Relaxed structures from a DFT study of Mo on Si's site at the C core of the basal 90° Shockley partial in SiC (P63mc)

They can include metastable forms and reference structures, such as a clean host or a free molecule. Learned potentials proposed many of the starting structures, and made any amorphous part.

The defect in the dipole's cell (C448MoSi447, charge -1, net moment 1 μB), relaxed in r2SCAN:
896
Lattice="19.5527 -20.1928 -1.5565 17.7566 20.1928 1.5522 0 0 12.3107" pbc="T T T"
C 17.574 -17.965 -0.023
Si 19.366 -17.342 -0.021
C 19.451 -15.448 -0.019
Si 15.937 -14.798 -0.017
Si 21.24 -14.821 -0.02
C 15.97 -12.908 -0.015
C 21.282 -12.917 -0.017
Si 14.205 -12.28 -0.014
Si 19.511 -12.287 -0.016
Si 24.85 -12.303 -0.02
C 14.207 -10.409 -0.012
C 19.521 -10.395 -0.013
C 24.864 -10.391 -0.014
Si 12.432 -9.799 -0.014
Si 17.743 -9.767 -0.011
Si 23.083 -9.751 -0.013
Si 28.433 -9.758 -0.014
C 12.42 -7.931 -0.018
C 17.724 -7.876 -0.008
C 23.077 -7.841 -0.009
C 28.443 -7.828 -0.009
Si 8.885 -7.346 -0.027
Si 14.177 -7.292 -0.01
Si 19.492 -7.24 -0.008
Si 24.859 -7.195 -0.008
Si 30.236 -7.205 -0.017
C 8.894 -5.495 -0.049
C 14.143 -5.421 -0.006
C 19.441 -5.351 -0.005
C 24.831 -5.283 -0.003
C 30.262 -5.287 -0.023
Si 10.659 -4.9 -0.014
Si 5.418 -4.791 -0.025
Si 15.881 -4.752 -0.003
Si 21.204 -4.705 -0.007
Si 32.084 -4.689 -0.016
Si 26.62 -4.616 0.031
C 10.681 -3.082 -0.006
C 5.499 -2.912 -0.026
C 15.786 -2.863 0.004
C 21.09 -2.81 -0.009
C 32.164 -2.784 -0.023
Si 13.998 -2.259 0.009
Si 3.789 -2.224 -0.016
Si 19.269 -2.198 -0.001
Si 24.642 -2.114 0.012
Si 30.376 -2.108 -0.033
C 13.784 -0.374 0.026
C 3.957 -0.331 -0.012
C 19.059 -0.313 0.002
C 36.004 -0.303 -0.017
C 26.565 -2.682 0.091
Si 11.946 0.2 0.086
Si 27.167 0.537 0.37
Mo 9.004 0.134 1.32
C 8.122 -2.955 1.416
Si 25.077 0.536 1.404
C 20.224 -17.977 1.52
Si 22.034 -17.359 1.521
C 22.114 -15.46 1.521
C 16.803 -15.433 1.52
Si 18.582 -14.808 1.519
Si 23.915 -14.843 1.519
C 13.324 -12.887 1.526
C 18.622 -12.912 1.522
C 23.95 -12.93 1.521
Si 16.856 -12.283 1.523
Si 22.177 -12.291 1.522
C 11.55 -10.417 1.527
C 16.861 -10.401 1.526
C 22.19 -10.39 1.525
C 27.539 -10.402 1.525
Si 9.773 -9.81 1.525
Si 15.086 -9.782 1.528
Si 20.408 -9.76 1.527
Si 25.76 -9.749 1.525
C 9.769 -7.948 1.515
C 15.068 -7.901 1.529
C 20.393 -7.861 1.53
C 25.763 -7.827 1.53
Si 11.539 -7.342 1.526
Si 16.827 -7.259 1.531
Si 22.168 -7.223 1.53
Si 27.55 -7.185 1.535
C 11.528 -5.493 1.529
C 6.276 -5.434 1.51
C 16.779 -5.376 1.536
C 22.121 -5.328 1.533
C 27.558 -5.265 1.546
Si 8.049 -4.838 1.473
Si 13.258 -4.803 1.534
Si 18.53 -4.727 1.535
Si 23.894 -4.673 1.534
Si 29.386 -4.655 1.531
C 2.897 -2.859 1.526
C 13.199 -2.926 1.546
C 18.418 -2.834 1.538
C 23.777 -2.779 1.536
C 29.455 -2.758 1.53
Si 11.43 -2.339 1.532
Si 6.412 -2.247 1.485
Si 16.613 -2.219 1.547
Si 21.94 -2.173 1.535
Si 33.119 -2.174 1.52
C 6.603 -0.402 1.486
C 1.335 -0.312 1.535
C 21.693 -0.291 1.533
C 33.358 -0.281 1.493
Si 3.147 0.306 1.535
Si 19.892 0.328 1.544
Si 35.159 0.336 1.514
Si 29.924 0.394 1.52
C 3.339 2.201 1.533
C 8.856 2.206 1.494
C 19.721 2.221 1.545
Si 10.7 2.721 1.541
Si 5.165 2.809 1.525
Si 21.464 2.866 1.542
Si 31.855 2.892 1.538
C 5.238 4.713 1.53
C 10.673 4.653 1.542
C 16.06 4.708 1.546
C 21.392 4.751 1.546
C 31.918 4.777 1.539
Si 7.047 5.32 1.52
Si 12.453 5.305 1.546
Si 17.83 5.353 1.545
Si 28.423 5.456 1.546
C 7.073 7.242 1.532
C 12.439 7.223 1.544
C 17.794 7.25 1.544
C 23.116 7.284 1.547
C 28.423 7.319 1.542
Si 10.651 7.853 1.542
Si 16.008 7.867 1.544
Si 21.339 7.89 1.545
Si 26.649 7.915 1.548
C 10.657 9.775 1.543
C 16.006 9.764 1.544
C 21.33 9.769 1.542
C 26.643 9.774 1.54
Si 14.229 10.401 1.544
Si 19.559 10.4 1.542
Si 24.868 10.387 1.54
C 14.253 12.309 1.545
C 19.576 12.291 1.54
C 24.869 12.254 1.534
Si 16.043 12.931 1.543
Si 21.353 12.908 1.537
C 16.099 14.825 1.543
C 21.396 14.789 1.535
Si 17.897 15.453 1.541
C 18.007 17.349 1.542
Si 16.258 17.995 1.542
Si 27.662 -2.092 1.606
C 11.189 -0.499 1.57
C 16.391 -0.335 1.563
Si 14.554 0.271 1.587
C 14.369 2.168 1.559
C 30.08 2.287 1.555
C 24.907 2.387 1.551
Si 16.139 2.814 1.551
Si 26.658 2.991 1.601
C 26.661 4.845 1.573
Si 23.142 5.405 1.551
C 28.154 -0.239 1.735
Si 8.888 -7.339 3.048
C 8.895 -5.479 3.031
C 5.534 -2.896 3.043
Si 8.936 -2.448 3.011
Si 24.683 -2.118 3.044
C 8.901 -0.628 2.966
C 24.409 -0.236 3.001
C 30.818 -0.249 3.01
Si 5.839 0.261 3.028
Si 32.561 0.36 3.045
Si 7.896 2.771 3.022
C 17.569 -17.964 3.056
Si 19.362 -17.339 3.056
C 19.447 -15.446 3.058
Si 15.947 -14.784 3.06
Si 21.237 -14.819 3.057
C 15.976 -12.9 3.063
C 21.279 -12.916 3.06
Si 14.208 -12.282 3.066
Si 19.509 -12.287 3.062
Si 24.851 -12.302 3.06
C 14.209 -10.411 3.067
C 19.52 -10.395 3.065
C 24.865 -10.39 3.064
Si 12.434 -9.803 3.066
Si 17.742 -9.768 3.067
Si 23.084 -9.751 3.065
Si 28.433 -9.756 3.066
C 12.424 -7.94 3.065
C 17.723 -7.877 3.07
C 23.077 -7.841 3.068
C 28.443 -7.827 3.074
Si 14.178 -7.292 3.069
Si 19.49 -7.241 3.07
Si 24.86 -7.196 3.068
Si 30.237 -7.204 3.075
C 14.143 -5.42 3.073
C 19.439 -5.353 3.073
C 24.834 -5.286 3.069
C 30.264 -5.287 3.082
Si 10.659 -4.878 3.063
Si 5.433 -4.782 3.051
Si 15.88 -4.751 3.076
Si 21.201 -4.707 3.072
Si 32.09 -4.697 3.07
Si 26.623 -4.619 3.075
C 10.666 -3.025 3.082
C 15.78 -2.86 3.085
C 21.083 -2.815 3.073
C 32.183 -2.802 3.072
C 26.573 -2.686 3.077
Si 13.985 -2.256 3.093
Si 3.812 -2.225 3.058
Si 19.265 -2.199 3.077
Si 30.414 -2.112 3.066
C 13.697 -0.379 3.15
C 4.002 -0.332 3.072
C 19.046 -0.315 3.076
C 35.997 -0.301 3.064
Si 0.502 0.323 3.077
Si 17.241 0.307 3.09
Si 22.552 0.361 3.051
C 11.634 2.096 3.1
C 6.054 2.164 3.056
C 17.064 2.202 3.087
C 22.351 2.248 3.083
C 32.706 2.254 3.07
C 27.523 2.376 3.147
Si 13.43 2.763 3.096
Si 18.817 2.842 3.082
Si 24.066 2.93 3.101
Si 34.482 2.87 3.067
Si 29.273 2.997 3.09
C 7.938 4.681 3.059
C 13.365 4.671 3.087
C 18.736 4.73 3.082
C 24.027 4.802 3.101
C 29.297 4.848 3.08
Si 9.751 5.283 3.076
Si 15.145 5.327 3.085
Si 20.495 5.375 3.083
Si 25.779 5.445 3.106
Si 31.067 5.433 3.078
C 9.755 7.215 3.081
C 15.117 7.235 3.084
C 20.46 7.264 3.082
C 25.767 7.31 3.091
Si 7.975 7.869 3.076
Si 13.328 7.857 3.083
Si 18.68 7.879 3.082
Si 23.992 7.906 3.085
Si 29.309 7.915 3.081
C 13.331 9.767 3.084
C 18.673 9.768 3.081
C 23.984 9.772 3.079
Si 11.553 10.419 3.082
Si 16.899 10.4 3.081
Si 22.214 10.399 3.079
C 11.57 12.345 3.084
C 16.922 12.299 3.081
C 22.225 12.281 3.076
Si 18.705 12.924 3.079
Si 24.001 12.886 3.071
Si 13.369 12.951 3.082
C 18.761 14.813 3.079
C 13.414 14.852 3.081
Si 20.549 15.441 3.075
Si 15.226 15.468 3.081
C 15.33 17.366 3.08
Si 18.918 17.985 3.082
Si 11.772 0.18 3.166
Si 27.873 0.564 3.441
C 8.087 -3.029 4.549
Si 8.414 0.246 4.476
Si 29.967 0.539 4.468
C 20.223 -17.975 4.592
Si 22.031 -17.355 4.593
C 22.112 -15.458 4.594
C 16.8 -15.435 4.599
Si 18.579 -14.808 4.598
Si 23.912 -14.842 4.592
C 13.321 -12.894 4.605
C 18.621 -12.912 4.601
C 23.949 -12.929 4.596
Si 16.856 -12.283 4.603
Si 22.175 -12.29 4.599
C 11.551 -10.417 4.606
C 16.861 -10.401 4.606
C 22.19 -10.389 4.603
C 27.539 -10.402 4.603
Si 9.774 -9.812 4.6
Si 15.086 -9.78 4.606
Si 20.409 -9.759 4.604
Si 25.76 -9.748 4.603
C 9.77 -7.951 4.588
C 15.067 -7.899 4.609
C 20.395 -7.859 4.608
C 25.762 -7.824 4.608
Si 11.538 -7.341 4.601
Si 16.827 -7.259 4.61
Si 22.171 -7.22 4.607
Si 27.546 -7.175 4.613
C 6.266 -5.454 4.59
C 11.527 -5.487 4.604
C 16.778 -5.375 4.614
C 22.128 -5.323 4.609
C 27.536 -5.241 4.625
Si 8.037 -4.88 4.579
Si 13.261 -4.809 4.615
Si 18.53 -4.727 4.613
Si 23.905 -4.666 4.607
Si 29.341 -4.604 4.607
C 2.905 -2.855 4.599
C 13.205 -2.929 4.633
C 18.417 -2.835 4.617
C 23.811 -2.764 4.599
C 29.338 -2.63 4.602
Si 6.414 -2.28 4.586
Si 16.615 -2.219 4.623
Si 21.951 -2.171 4.604
Si 33.13 -2.175 4.602
C 6.632 -0.379 4.624
C 1.367 -0.312 4.618
C 16.407 -0.334 4.63
C 21.693 -0.292 4.581
C 33.358 -0.282 4.599
Si 3.197 0.303 4.627
Si 14.588 0.278 4.644
Si 19.89 0.328 4.604
Si 35.157 0.337 4.605
Si 25.116 0.388 4.6
C 8.784 2.111 4.552
C 3.36 2.197 4.619
C 14.388 2.174 4.63
C 19.716 2.221 4.619
C 24.954 2.285 4.633
C 30.137 2.389 4.617
Si 10.676 2.683 4.617
Si 5.193 2.789 4.614
Si 16.151 2.819 4.625
Si 21.457 2.866 4.618
Si 31.888 2.935 4.611
C 10.65 4.622 4.622
C 5.248 4.7 4.615
C 16.066 4.711 4.623
C 21.389 4.752 4.621
C 26.659 4.832 4.648
C 31.937 4.806 4.614
Si 7.053 5.317 4.607
Si 12.446 5.292 4.622
Si 17.833 5.355 4.621
Si 23.136 5.418 4.627
Si 28.423 5.445 4.629
C 7.074 7.24 4.615
C 12.433 7.215 4.622
C 17.796 7.252 4.621
C 23.112 7.292 4.624
C 28.424 7.312 4.623
Si 10.65 7.856 4.619
Si 16.01 7.868 4.621
Si 21.337 7.894 4.621
Si 26.649 7.913 4.626
C 10.657 9.776 4.621
C 16.007 9.765 4.62
C 21.329 9.772 4.617
C 26.643 9.772 4.617
Si 14.23 10.404 4.621
Si 19.559 10.402 4.619
Si 24.869 10.389 4.616
C 14.253 12.312 4.621
C 19.579 12.294 4.617
C 24.871 12.259 4.61
Si 16.044 12.932 4.619
Si 21.356 12.913 4.614
C 16.1 14.826 4.619
C 21.406 14.796 4.611
Si 17.898 15.455 4.617
C 18.007 17.352 4.619
Si 16.257 17.996 4.62
Si 11.437 -2.388 4.654
Si 27.38 -2.063 4.672
Si 26.665 2.972 4.674
C 26.892 -0.232 4.798
C 11.025 -0.56 4.879
C 9.503 -0.556 5.675
Si 8.99 -2.392 6.03
C 17.571 -17.965 6.129
Si 19.362 -17.34 6.13
C 19.448 -15.446 6.134
Si 15.937 -14.797 6.138
Si 21.236 -14.818 6.133
C 15.969 -12.908 6.141
C 21.279 -12.915 6.137
Si 14.205 -12.28 6.142
Si 19.51 -12.286 6.139
Si 24.85 -12.302 6.135
C 14.207 -10.409 6.144
C 19.521 -10.394 6.143
C 24.865 -10.39 6.141
Si 12.432 -9.8 6.146
Si 17.743 -9.767 6.144
Si 23.083 -9.751 6.142
Si 28.434 -9.756 6.142
C 12.42 -7.931 6.146
C 17.724 -7.875 6.147
C 23.077 -7.84 6.146
C 28.444 -7.827 6.147
Si 8.889 -7.361 6.128
Si 14.177 -7.29 6.15
Si 19.492 -7.24 6.147
Si 24.859 -7.195 6.147
Si 30.237 -7.204 6.138
C 8.901 -5.518 6.11
C 30.262 -5.287 6.132
Si 5.421 -4.801 6.126
Si 21.204 -4.705 6.148
Si 32.084 -4.689 6.139
C 5.508 -2.914 6.116
C 21.09 -2.81 6.146
C 32.163 -2.784 6.132
Si 3.804 -2.231 6.144
Si 30.375 -2.108 6.122
C 24.232 -0.26 6.104
C 36.01 -0.303 6.135
C 30.638 -0.217 6.074
Si 0.501 0.325 6.144
Si 22.487 0.352 6.13
Si 32.493 0.37 6.116
C 32.693 2.255 6.148
Si 7.947 2.741 6.127
Si 34.476 2.867 6.148
C 7.951 4.661 6.144
Si 23.995 12.874 6.149
C 14.141 -5.416 6.157
C 19.441 -5.351 6.15
C 24.831 -5.283 6.152
Si 10.656 -4.901 6.151
Si 15.882 -4.752 6.156
Si 26.62 -4.616 6.186
C 10.668 -3.073 6.174
C 15.787 -2.862 6.166
C 26.565 -2.682 6.246
Si 14.001 -2.259 6.173
Si 19.27 -2.197 6.153
Si 24.642 -2.114 6.167
C 13.794 -0.372 6.196
C 4.062 -0.338 6.192
C 19.059 -0.312 6.155
Si 5.939 0.249 6.229
Si 11.996 0.217 6.248
Si 17.241 0.309 6.17
C 6.092 2.15 6.172
C 11.684 2.116 6.16
C 17.063 2.203 6.167
C 22.342 2.247 6.153
C 27.511 2.354 6.226
Si 13.459 2.788 6.163
Si 18.819 2.84 6.162
Si 24.061 2.935 6.155
Si 29.265 2.945 6.172
C 13.377 4.686 6.163
C 18.737 4.729 6.161
C 24.024 4.803 6.159
C 29.29 4.817 6.166
Si 9.756 5.285 6.156
Si 15.154 5.335 6.161
Si 20.496 5.374 6.161
Si 25.779 5.442 6.18
Si 31.061 5.422 6.156
C 9.756 7.216 6.158
C 15.121 7.239 6.16
C 20.461 7.264 6.16
C 25.767 7.309 6.167
Si 7.975 7.871 6.154
Si 13.331 7.858 6.159
Si 18.68 7.88 6.159
Si 23.992 7.905 6.162
Si 29.309 7.915 6.159
C 13.333 9.766 6.159
C 18.673 9.768 6.158
C 23.984 9.771 6.156
Si 11.555 10.415 6.16
Si 16.899 10.4 6.159
Si 22.212 10.396 6.156
C 11.576 12.334 6.162
C 16.922 12.3 6.158
C 22.221 12.275 6.153
Si 13.372 12.949 6.162
Si 18.706 12.924 6.156
C 13.42 14.848 6.163
C 18.762 14.814 6.154
Si 20.552 15.442 6.151
Si 15.229 15.467 6.159
C 15.336 17.365 6.159
Si 18.925 17.985 6.157
Si 27.167 0.537 6.526
Si 9.439 0.203 7.435
Si 8.037 -4.882 7.627
C 8.078 -3.038 7.551
C 33.355 -0.281 7.645
Si 25.076 0.536 7.559
C 8.967 2.101 7.604
C 20.217 -17.976 7.668
Si 22.024 -17.354 7.668
C 22.109 -15.457 7.67
C 16.803 -15.434 7.675
Si 18.581 -14.808 7.674
Si 23.91 -14.839 7.667
C 13.325 -12.888 7.681
C 18.622 -12.912 7.677
C 23.948 -12.928 7.672
Si 16.856 -12.284 7.679
Si 22.175 -12.29 7.676
C 11.55 -10.419 7.684
C 16.861 -10.401 7.682
C 22.19 -10.389 7.68
C 27.54 -10.402 7.68
Si 9.774 -9.813 7.682
Si 15.086 -9.782 7.683
Si 20.408 -9.76 7.682
Si 25.76 -9.749 7.68
C 9.77 -7.952 7.674
C 15.069 -7.901 7.685
C 20.394 -7.86 7.685
C 25.763 -7.827 7.685
Si 11.536 -7.334 7.689
Si 16.828 -7.259 7.687
Si 22.169 -7.223 7.685
Si 27.55 -7.185 7.69
C 6.261 -5.455 7.667
C 11.52 -5.477 7.698
C 16.781 -5.376 7.692
C 22.122 -5.328 7.688
C 27.558 -5.265 7.701
Si 13.251 -4.794 7.695
Si 18.532 -4.727 7.69
Si 23.894 -4.673 7.689
Si 29.386 -4.655 7.686
C 2.893 -2.866 7.675
C 13.182 -2.905 7.711
C 18.422 -2.834 7.693
C 23.778 -2.779 7.691
C 29.455 -2.758 7.685
Si 6.383 -2.354 7.671
Si 11.41 -2.318 7.707
Si 16.62 -2.218 7.703
Si 21.94 -2.173 7.69
Si 33.118 -2.174 7.674
C 1.34 -0.314 7.682
C 16.402 -0.333 7.719
C 21.693 -0.291 7.687
Si 3.151 0.307 7.689
Si 14.579 0.281 7.748
Si 19.893 0.329 7.698
Si 35.155 0.336 7.663
Si 29.924 0.393 7.675
C 3.343 2.201 7.686
C 14.379 2.175 7.716
C 19.721 2.221 7.7
C 30.079 2.287 7.71
C 24.907 2.387 7.707
Si 5.173 2.803 7.685
Si 10.752 2.755 7.693
Si 16.148 2.819 7.708
Si 21.464 2.866 7.697
Si 31.855 2.892 7.693
C 5.24 4.707 7.685
C 10.685 4.662 7.698
C 16.064 4.712 7.702
C 21.392 4.751 7.701
C 26.661 4.845 7.728
C 31.918 4.777 7.694
Si 7.05 5.316 7.676
Si 12.465 5.314 7.702
Si 17.833 5.355 7.7
Si 23.143 5.405 7.706
Si 28.423 5.455 7.701
C 7.073 7.24 7.689
C 12.441 7.227 7.7
C 17.796 7.252 7.698
C 23.116 7.284 7.702
C 28.424 7.318 7.697
Si 10.652 7.855 7.698
Si 16.01 7.869 7.699
Si 21.34 7.89 7.699
Si 26.649 7.914 7.704
C 10.658 9.775 7.699
C 16.007 9.765 7.698
C 21.329 9.768 7.695
C 26.644 9.773 7.695
Si 14.229 10.402 7.699
Si 19.559 10.399 7.696
Si 24.867 10.385 7.694
C 14.254 12.309 7.7
C 19.576 12.29 7.695
C 24.868 12.251 7.688
Si 16.044 12.931 7.697
Si 21.353 12.906 7.692
C 16.1 14.825 7.697
C 21.398 14.788 7.689
Si 17.898 15.453 7.694
C 18.009 17.349 7.693
Si 16.26 17.995 7.695
Si 27.662 -2.092 7.761
C 11.192 -0.426 7.789
Si 26.658 2.991 7.756
C 6.75 -0.516 7.87
C 28.154 -0.239 7.891
C 8.264 -0.53 8.637
Si 8.81 -2.354 9.096
C 17.569 -17.965 9.21
Si 19.361 -17.341 9.21
C 19.447 -15.447 9.213
Si 15.947 -14.785 9.216
Si 21.237 -14.819 9.212
C 15.976 -12.901 9.219
C 21.28 -12.916 9.215
Si 14.208 -12.282 9.222
Si 19.51 -12.287 9.217
Si 24.851 -12.304 9.211
C 14.208 -10.411 9.223
C 19.521 -10.395 9.221
C 24.865 -10.392 9.218
Si 12.434 -9.802 9.222
Si 17.743 -9.769 9.222
Si 23.084 -9.752 9.22
Si 28.433 -9.757 9.222
C 12.425 -7.938 9.22
C 17.724 -7.877 9.225
C 23.078 -7.841 9.223
C 28.443 -7.827 9.23
Si 8.886 -7.344 9.207
Si 14.179 -7.291 9.222
Si 19.491 -7.241 9.225
Si 24.86 -7.196 9.224
Si 30.237 -7.205 9.23
C 8.884 -5.489 9.187
C 14.145 -5.418 9.225
C 19.44 -5.353 9.229
C 24.834 -5.286 9.225
C 30.264 -5.287 9.237
Si 5.413 -4.813 9.214
Si 10.624 -4.839 9.216
Si 15.882 -4.751 9.231
Si 21.203 -4.707 9.227
Si 32.091 -4.697 9.225
Si 26.623 -4.619 9.231
C 5.495 -2.937 9.213
C 10.579 -2.95 9.228
C 15.786 -2.859 9.238
C 21.085 -2.815 9.228
C 32.184 -2.802 9.227
C 26.573 -2.686 9.233
Si 3.786 -2.242 9.216
Si 19.268 -2.199 9.233
Si 24.683 -2.118 9.2
Si 30.414 -2.112 9.221
C 3.959 -0.343 9.229
C 19.05 -0.315 9.231
C 35.987 -0.301 9.211
C 24.409 -0.236 9.156
C 30.818 -0.249 9.165
Si 0.485 0.324 9.219
Si 17.249 0.31 9.247
Si 22.552 0.361 9.206
Si 32.561 0.359 9.199
C 6.053 2.14 9.205
C 17.066 2.204 9.244
C 22.35 2.248 9.238
C 32.706 2.253 9.225
Si 7.932 2.719 9.151
Si 18.819 2.843 9.238
Si 34.481 2.869 9.222
Si 29.273 2.997 9.245
C 7.946 4.648 9.193
C 13.372 4.679 9.244
C 18.737 4.731 9.238
C 29.297 4.848 9.236
Si 9.752 5.278 9.231
Si 15.151 5.332 9.243
Si 20.496 5.375 9.239
Si 31.068 5.432 9.233
C 9.754 7.211 9.235
C 15.119 7.238 9.239
C 20.461 7.264 9.237
C 25.767 7.31 9.246
Si 7.975 7.869 9.229
Si 13.33 7.858 9.241
Si 18.68 7.879 9.237
Si 23.992 7.905 9.241
Si 29.309 7.913 9.237
C 13.331 9.767 9.239
C 18.672 9.766 9.235
C 23.983 9.77 9.234
Si 11.553 10.419 9.238
Si 16.899 10.399 9.237
Si 22.211 10.393 9.234
C 11.57 12.345 9.24
C 16.921 12.298 9.236
C 22.219 12.272 9.231
Si 18.703 12.921 9.234
Si 23.993 12.871 9.227
Si 13.369 12.951 9.237
C 18.758 14.81 9.232
C 13.414 14.852 9.236
Si 20.546 15.433 9.229
Si 15.226 15.467 9.235
C 15.329 17.365 9.232
Si 18.916 17.982 9.232
Si 13.996 -2.253 9.252
C 13.728 -0.371 9.305
Si 5.76 0.244 9.257
C 11.66 2.113 9.265
C 27.523 2.376 9.302
Si 13.446 2.777 9.259
Si 24.066 2.93 9.257
C 24.027 4.802 9.256
Si 25.779 5.444 9.262
Si 11.854 0.205 9.371
Si 27.873 0.564 9.597
Si 8.323 0.193 10.461
Si 29.968 0.539 10.624
C 20.221 -17.977 10.747
Si 22.028 -17.356 10.747
C 22.112 -15.458 10.748
Si 23.913 -14.84 10.745
C 9.768 -7.947 10.747
Si 11.535 -7.332 10.749
C 6.256 -5.464 10.75
C 11.519 -5.473 10.742
Si 8.019 -4.871 10.719
C 8.044 -3.022 10.671
C 21.694 -0.292 10.737
C 8.77 2.078 10.695
Si 7.052 5.306 10.746
C 16.801 -15.436 10.755
Si 18.581 -14.81 10.754
C 13.321 -12.894 10.76
C 18.622 -12.913 10.757
C 23.949 -12.928 10.75
Si 16.856 -12.284 10.759
Si 22.176 -12.291 10.754
C 11.549 -10.417 10.76
C 16.862 -10.401 10.761
C 22.19 -10.39 10.758
C 27.538 -10.404 10.757
Si 9.773 -9.809 10.758
Si 15.087 -9.78 10.761
Si 20.409 -9.759 10.76
Si 25.76 -9.749 10.758
C 15.069 -7.9 10.762
C 20.395 -7.859 10.763
C 25.762 -7.825 10.763
Si 16.828 -7.259 10.764
Si 22.171 -7.22 10.763
Si 27.546 -7.176 10.769
C 16.78 -5.376 10.768
C 22.129 -5.323 10.765
C 27.536 -5.241 10.78
Si 13.259 -4.809 10.765
Si 18.531 -4.727 10.768
Si 23.905 -4.666 10.763
Si 29.341 -4.604 10.762
C 2.888 -2.864 10.756
C 13.204 -2.936 10.773
C 18.42 -2.835 10.772
C 23.812 -2.764 10.755
C 29.338 -2.63 10.757
Si 11.439 -2.378 10.787
Si 6.371 -2.291 10.753
Si 16.62 -2.219 10.778
Si 21.952 -2.171 10.76
Si 33.129 -2.175 10.757
Si 27.38 -2.063 10.828
C 6.556 -0.398 10.795
C 1.323 -0.314 10.759
C 16.416 -0.334 10.785
C 33.357 -0.283 10.754
Si 3.127 0.306 10.768
Si 14.601 0.28 10.81
Si 19.891 0.328 10.761
Si 35.156 0.336 10.76
Si 25.116 0.388 10.755
C 3.339 2.2 10.758
C 14.39 2.176 10.793
C 19.716 2.221 10.776
C 24.954 2.285 10.788
C 30.138 2.389 10.773
Si 10.666 2.671 10.779
Si 5.172 2.803 10.754
Si 16.151 2.821 10.785
Si 21.457 2.866 10.774
Si 31.889 2.934 10.767
Si 26.665 2.972 10.83
C 10.644 4.616 10.776
C 5.24 4.707 10.756
C 16.066 4.712 10.78
C 21.389 4.752 10.777
C 26.659 4.832 10.804
C 31.938 4.806 10.77
Si 12.442 5.289 10.78
Si 17.834 5.355 10.778
Si 23.136 5.418 10.783
Si 28.423 5.444 10.785
C 7.074 7.234 10.762
C 12.431 7.214 10.777
C 17.797 7.252 10.777
C 23.112 7.291 10.78
C 28.423 7.311 10.778
Si 10.648 7.853 10.775
Si 16.01 7.868 10.777
Si 21.337 7.892 10.777
Si 26.649 7.913 10.782
C 10.657 9.774 10.776
C 16.007 9.765 10.776
C 21.327 9.768 10.774
C 26.643 9.771 10.774
Si 14.229 10.403 10.777
Si 19.557 10.399 10.775
Si 24.868 10.386 10.772
C 14.253 12.312 10.776
C 19.573 12.288 10.773
C 24.869 12.254 10.766
Si 16.043 12.931 10.775
Si 21.349 12.902 10.77
C 16.098 14.825 10.773
C 21.391 14.781 10.767
Si 17.896 15.453 10.771
C 18.003 17.35 10.77
Si 16.253 17.995 10.771
C 11.058 -0.555 10.962
C 26.892 -0.232 10.954
C 9.527 -0.639 11.551
Si 9.01 -2.387 12.116
C 30.64 -0.217 12.23
C 24.232 -0.26 12.26
Si 0.493 0.323 12.304
Si 5.794 0.269 12.329
Si 17.24 0.308 12.329
Si 22.487 0.352 12.287
Si 32.495 0.37 12.273
C 11.657 2.107 12.322
C 6.033 2.168 12.296
C 17.063 2.201 12.325
C 22.342 2.247 12.309
C 32.695 2.255 12.304
Si 7.884 2.736 12.266
Si 13.438 2.779 12.323
Si 18.818 2.84 12.318
Si 24.061 2.935 12.31
Si 29.265 2.945 12.328
Si 34.478 2.866 12.304
C 7.937 4.663 12.285
C 13.371 4.68 12.319
C 18.736 4.729 12.317
C 24.024 4.803 12.314
C 29.29 4.817 12.322
Si 9.748 5.277 12.311
Si 15.148 5.331 12.317
Si 20.495 5.374 12.317
Si 25.779 5.442 12.336
Si 31.061 5.422 12.311
C 9.754 7.212 12.313
C 15.119 7.237 12.315
C 20.461 7.263 12.316
C 25.767 7.308 12.323
Si 7.974 7.867 12.306
Si 13.329 7.855 12.315
Si 18.68 7.879 12.316
Si 23.992 7.905 12.318
Si 29.308 7.916 12.314
C 13.333 9.764 12.314
C 18.672 9.766 12.314
C 23.983 9.771 12.313
Si 11.555 10.414 12.315
Si 16.898 10.399 12.315
Si 22.211 10.393 12.312
C 11.576 12.333 12.318
C 16.92 12.298 12.314
C 22.218 12.271 12.309
Si 13.371 12.948 12.317
Si 18.703 12.921 12.312
Si 23.992 12.869 12.306
C 13.42 14.848 12.318
C 18.756 14.811 12.311
Si 20.544 15.435 12.308
Si 15.229 15.466 12.314
C 15.336 17.364 12.314
Si 18.91 17.983 12.311
C 27.511 2.353 12.381
